Calculated properties

orthorhombic ZrNb2WS8 (Pmm2, orthorhombic) | GFN1-xTB (tight binding) (remark: doubtful: it relaxed to a cell whose proportions differ from the given one's by over 8%) | volume per atom 18 A^3/atom
monoclinic HfTi2TaS2Te5Se (Pm, monoclinic) | mBEEF | near-Fermi-level density of states (DOS, window half-width ≈ 0.4 eV) 0.432 states/eV per atom
trigonal Fe5Si (10-10) (P-3m1, trigonal), 10.2 Å film | DFT-HSE06 (remark: doubtful: it includes the strain energy of another functional's geometry) | γ_surf 2.2 J m-2
orthorhombic SrY2Te4 (110) (Cmcm, orthorhombic), 8.3 Å film | DFT-r2SCAN | EA 3.5 eV
triclinic TaNbMoS5Se (P1, triclinic) | rVV10 | volume per atom 20 A^3/atom
tetragonal TiWRh3Co3 (P-4m2, tetragonal), neutral Rh_{Ti} defect, 32-atom cell, from the pure elements | PET-OMat-S (machine-learned potential) | energy of formation 2.8 eV
monoclinic VAlO3 (100) (P2_1/m, monoclinic), 9.8 Å film | DFT-r2SCAN (remark: not the ground state) | γ_surf 1.6 J m-2
VTeSe4 (C2/m) | PBEsol+DMFT | theoretical band-gap energy 0.0 eV
monoclinic MnAu6CdAg (Cm, monoclinic) | DFT-PBEsol | net magnetic moment μ 0.5 μB/atom
monoclinic ZrNbNO3 (100) (P2_1, monoclinic), 14.9 Å film | DFT-HSE06 | mean nearest-neighbour distance 1.986 Å | height difference between the highest and lowest nuclei in the film 14.24 Å | minimum interatomic distance 1.837 Å
monoclinic LaAuO3 (P2_1/m, monoclinic), neutral V_{O} defect (4-fold site), 30-atom cell, from the pure elements | DFT-HSE06 | energy of formation 2.3 eV
rhombohedral Ti4Rh3 (R-3, rhombohedral), neutral C_{i} defect, 28-atom cell | HSE12s | near-Fermi-level density of states (DOS, window half-width ≈ 0.4 eV) 0.688 states/eV per atom
β-MgMoO4, Cu_{Mg} defect (site 1 of 2), 1 in 4 | DFT-HSE06 | theoretical E_LUMO − E_HOMO 3.521 eV | total spin magnetic moment of the cell 1 μB | maximum local spin moment 0.804 μB
tetragonal ZrGeO4 (I4_1/a, tetragonal), Fe_{Ge} defect, 1 in 8 | DSH (remark: doubtful) | theoretical largest energy gap near the Fermi level 3.741 eV
MgCd2Cl6 (C2/m), sheet, 1 layer | HSE06+D3 | valence band maximum below the vacuum level 8.9 eV
MgHgSe2 (Pmn21), neutral Se vacancy (next to 3 Hg and 1 Mg), 32-atom cell, from the pure elements | DFT-HSE06 (remark: doubtful: it includes the strain energy of another functional's geometry) | energy of formation 2.1 eV
BaSrIn (F-43m), (110) surface, 8.6 Å film | DFT-PBEsol | near-Fermi-level density of states (DOS, window half-width ≈ 0.2 eV) 1.524 states/eV per atom
monoclinic ZnCdHgS3 (Cc, monoclinic) | Stillinger-Weber (force field) | bulk elastic modulus 68 GPa
Ba2Au2Al6Si3 (I4mm), Cd substituting for Al (next to 1 Al and 4 Au), 1 in 12 | DFT-r2SCAN | substitutional energy 0.6 eV
tetragonal Mg3CdTe4 (P-4m2, tetragonal), Bi_{Te} defect (next to 2 Cd and 2 Mg), 1 in 16 | AM05 (remark: doubtful) | total spin magnetic moment of the cell 0.334 μB | maximum local spin moment 0.100 μB
BaMg2Sn2 (P4/nmm), (100) surface, 4.9 Å film | DFT-r2SCAN | mean nearest-neighbour distance 2.991 Å | height difference between the highest and lowest nuclei in the film 3.968 Å | minimum interatomic distance 2.798 Å
tetragonal ZrTiO4 (100) (P-42_1m, tetragonal), 11.8 Å film | DFT-HSE06 (remark: doubtful: it includes the strain energy of another functional's geometry) | γ_surf 0.9 J m-2
monoclinic Zr3ScFeCo3 (C2/c, monoclinic) | DFT-PBEsol (remark: doubtful: it relaxed to a cell whose proportions differ from the given one's by over 8%) | net magnetic moment μ 0.2 μB/atom
CsSrBr3 (R-3), (11-20) surface, 8.1 Å film | DFT-r2SCAN | γ_surf 0.2 J m-2
tetragonal HfNi2Si2 (100) (P4/nmm, tetragonal), 5.5 Å film | DFT (LDA) | theoretical band-gap energy 0.0 eV
hexagonal LaIrGe (11-20) (P6_3/mmc, hexagonal), 6.4 Å film | r2SCAN+SOC | vacuum work function 3.5 eV
CrPd3Cu3, thin film exposing the (0001) face, about 11 Å thick (on the ordered crystal's own axes), with V for the outermost Cr | DFT-HSE06 | near-Fermi-level density of states (DOS, window half-width ≈ 0.2 eV) 0.293 states/eV per atom | near-EF spin polarization 31.37 % | maximum local spin moment 3.718 μB
monoclinic Ag2Al (C2/m, monoclinic) | OFR2 | near-Fermi-level density of states (DOS, window half-width ≈ 0.2 eV) 0.278 states/eV per atom
monoclinic SrAgVO4 (P2_1/m, monoclinic) | DFT-r2SCAN | theoretical largest energy gap near the Fermi level 2.756 eV | theoretical E_LUMO − E_HOMO 2.756 eV
orthorhombic IrAsTe (010) (Pca2_1, orthorhombic), 18.5 Å film | DFT-r2SCAN | γ_surf 0.9 J m-2
tetragonal AgBiF4 (I4_1md, tetragonal), Pb_{Bi} defect, 1 in 4 | PBE0 | theoretical largest energy gap near the Fermi level 3.110 eV | theoretical E_LUMO − E_HOMO 2.024 eV | total spin magnetic moment of the cell 1 μB | maximum local spin moment 0.591 μB
trigonal In2Au2Sn (0001) (P-3m1, trigonal), 12.8 Å film | DFT-r2SCAN (remark: doubtful) | vacuum work function 4.1 eV